Simulation summary

| Crystal | Space group | System | Method | Calculated direct gap Eg,dir [eV] |
|---|---|---|---|---|
| (100)-oriented strontium trisulfide surface | P-42_1m, No. 113 | 6.7 Å film | evGW0@PBEsol | 3.860 |